DFT results

BaAu2SnSe4 [I222] by PET-MAD-S 1.6 (machine-learned potential) → mean atomic volume 29.2 Å3/atom